DFT results

Q: What does r²SCAN+rVV10 give for structurally rearranged amorphous SiO<sub>2</sub> carrying free OH groups after adsorbing 5.5 HCl molecules per square nanometer (1.45 nm² supercell) (remark: a rebuilt layer, which a real surface needn't reach; one patch of a glass that a learned potential made)?
A: The Q<sub>Bader</sub> (mean, before modification) of surface O that ends up bonded to 1 added H is -1.67 e, the average Bader charge on surface O atoms with 1 added H, after surface modification is -1.47 e, the average backbond length to Si before the modification for surface O bound to 1 of the added H (intact backbonds only) is 1.630 angstrom and the mean bond distance from surface O carrying 1 added H to its back-bonded Si neighbors, intact bonds, after modification is 1.630 angstrom.

Q: What does r²SCAN+rVV10 give for the initially bare surface of amorphous InGaZnO<sub>4</sub> with sulfur replacing 12.0 oxygen atoms per square nanometer (1.16 nm² supercell) (remark: a rebuilt layer, which a real surface needn't reach; one patch of a glass that a learned potential made; the slab may be too thin)?
A: The Q<sub>Bader</sub> (mean, before modification) of surface In that ends up bonded to 1 added S is 1.95 e, the average Bader charge on surface In atoms with 1 added S, after surface modification is 1.88 e, the average backbond length to O before the modification for surface In bound to 1 of the added S (intact backbonds only) is 2.166 angstrom and the mean bond distance from surface In carrying 1 added S to its back-bonded O neighbors, intact bonds, after modification is 2.139 angstrom.

Task: estimate the r²SCAN+rVV10 result for initially bare monoclinic HfO2(-111), after adsorbing 5.3 HF per nm² (1.31 nm² cell) (remark: a rebuilt layer, which a real surface needn't reach).
Answer: Q<sub>Bader</sub> (mean, before modification) of surface O that ends up bonded to 2 added H -1.25 e, average Bader charge on surface O atoms with 2 added H, after surface modification -1.23 e, average backbond length to Hf before the modification for surface O bound to 2 of the added H (intact backbonds only) 1.969 angstrom and mean bond distance from surface O carrying 2 added H to its back-bonded Hf neighbors, intact bonds, after modification 2.243 angstrom

Q: What does r²SCAN+rVV10 give for the surface obtained by adsorbing 2.7 HF per nm² on bare a-Al<sub>2</sub>O<sub>3</sub> (1.11 nm² supercell) (remark: a rebuilt layer, which a real surface needn't reach; one patch of a glass that a learned potential made)?
A: The Q<sub>Bader</sub> (mean, before modification) of surface Al that ends up bonded to 1 added F is 2.58 e, the average Bader charge on surface Al atoms with 1 added F, after surface modification is 2.60 e, the average backbond length to O before the modification for surface Al bound to 1 of the added F (intact backbonds only) is 1.802 angstrom and the mean bond distance from surface Al carrying 1 added F to its back-bonded O neighbors, intact bonds, after modification is 1.847 angstrom.

Q: What does r²SCAN+rVV10 give for fluorinated bixbyite In2O3(111), with 3.4 bridging F per nm², after adsorbing 4.5 HF per nm² (1.78 nm² cell) (remark: a rebuilt layer, which a real surface needn't reach)?
A: The Bader charge before modification (mean), lifted surface O bonded to 2 added H is -1.26 e, the mean net Bader charge after modification, lifted surface O atoms bonded to 2 added H atoms is -1.22 e, the average length on the unmodified surface of the back bonds to In that stay intact, for surface O later lifted and bonded to 2 added H is 2.159 angstrom and the avg. O–In backbond length, post-modification (intact bonds only, raised surface O with 2 added H attached) is 2.219 angstrom.

Q: What does r²SCAN+rVV10 give for Si(111):H (one H atop each top-layer Si atom) at an added H coverage of 3.5 per nm² (1.15 nm² supercell) (remark: a rebuilt layer, which a real surface needn't reach)?
A: The Bader charge before modification (mean), lifted surface Si bonded to 2 added H is -0.01 e, the mean net Bader charge after modification, lifted surface Si atoms bonded to 2 added H atoms is 1.41 e, the ⟨d_Si–Si⟩ of intact back bonds prior to surface modification (lifted surface Si bearing 2 added H) is 2.346 angstrom and the post-modification mean bond distance of intact back bonds to Si for lifted surface Si coordinated by 2 added H is 2.366 angstrom.

Q: What does r²SCAN+rVV10 give for fluorinated ZnO(10-10) (wurtzite, rearranged, with F) + 3.0 adsorbed HF per nm² (1.34 nm² supercell) (remark: a rebuilt layer, which a real surface needn't reach)?
A: The Q<sub>Bader</sub> (mean, before modification) of surface O that ends up bonded to 1 added H is -1.26 e, the average Bader charge on surface O atoms with 1 added H, after surface modification is -1.25 e, the average backbond length to Zn before the modification for surface O bound to 1 of the added H (intact backbonds only) is 1.913 angstrom and the mean bond distance from surface O carrying 1 added H to its back-bonded Zn neighbors, intact bonds, after modification is 2.018 angstrom.

Task: estimate the r²SCAN+rVV10 result for initially bare Al(110), after adsorbing 13.3 N per nm² (0.90 nm² cell) (remark: a rebuilt layer, which a real surface needn't reach).
Answer: Bader charge before modification (mean), lifted surface Al bonded to 3 added N 0.07 e, mean net Bader charge after modification, lifted surface Al atoms bonded to 3 added N atoms 2.42 e, ⟨d_Al–Al⟩ of intact back bonds prior to surface modification (lifted surface Al bearing 3 added N) 2.796 angstrom and post-modification mean bond distance of intact back bonds to Al for lifted surface Al coordinated by 3 added N 3.020 angstrom

Q: What does r²SCAN+rVV10 give for initially bare monoclinic ZrO2(-111), after adsorbing 10.5 HBr per nm² (1.33 nm² cell) (remark: a rebuilt layer, which a real surface needn't reach)?
A: The Bader charge before modification (mean), lifted surface Zr bonded to 2 added Br is 2.65 e, the mean net Bader charge after modification, lifted surface Zr atoms bonded to 2 added Br atoms is 2.54 e, the average length on the unmodified surface of the back bonds to O that stay intact, for surface Zr later lifted and bonded to 2 added Br is 2.086 angstrom and the avg. Zr–O backbond length, post-modification (intact bonds only, raised surface Zr with 2 added Br attached) is 2.139 angstrom.